{"formula": "W solute at the Σ7(321)[-111] STGB of fcc Cu", "case": "solute swapped for a Cu atom 1.8 Å from the plane of the boundary, one per 0.96 nm² of boundary area", "xc": "DFT (r2SCAN)", "remark": "this method missed its lab check", "E_seg vs. substitutional solute in bulk Cu (E_seg < 0: segregation favored) [eV]": -0.47}